Calculated properties

Compound	Space group	System	Functional	Remark	Result
MnNi6Pt5	Cmmm	-	r²SCAN + SOC	-	magnetic anisotropy constant 1.25 MJ/m³; magnetic anisotropy energy 0.17 meV per magnetic atom; magnetic anisotropy field 3.9 T; magnetic hardness parameter 1.57; bound on the energy product 127 kJ/m³
orthorhombic MgIrGa	I2₁2₁2₁	-	DFT (r2SCAN)	-	energy above hull 30 meV/atom
Na4Rh3VS8	R-3m	-	r²SCAN + SOC	-	magnetic anisotropy constant -0.11 MJ/m³; magnetic anisotropy energy -0.19 meV per magnetic atom
TaAs(001)/SnO₂(100) junction	-	-	r²SCAN+rVV10	-	interface dipole -1.67 eV
orthorhombic VMoRhIr	Pmmm	-	DFT (r2SCAN)	-	quadrupole coupling size (Ir) 75.8 MHz; highest NQR line (Ir) 39.4 MHz
hexagonal Mg₃(BO₃)F₃	P6₃/m	p-type conduction	HSE06 + SOC	The holes are so heavy that they may hop rather than move in bands, which the calculation assumes	Seebeck coefficient at 900 K (doping 1e+18 per cm³) 961 μV/K; Seebeck coefficient at 900 K (doping 1e+19 per cm³) 762 μV/K; Seebeck coefficient at 900 K (doping 1e+20 per cm³) 564 μV/K; Seebeck coefficient at 900 K (doping 1e+21 per cm³) 364 μV/K
Cu₂Cd₀.₇₅Co₀.₂₅SnS₄	I-42m	disordered solid solution	DFT (r2SCAN)	-	net spin moment 0.00 μB/atom
a-Ti₀.₉Zr₀.₁O₂ deposited on Si	-	-	DFT (r2SCAN)	a learned potential made the glass; this method failed its lab check	insulator density 3.494 g/cm³; insulator's optical permittivity 4.691